indium gallium zinc oxide [R3m, no. 160], O vacancy migration, ion charge: -2, path: the easiest by r²SCAN on a learned potential's paths -> migration barrier 1.50 eV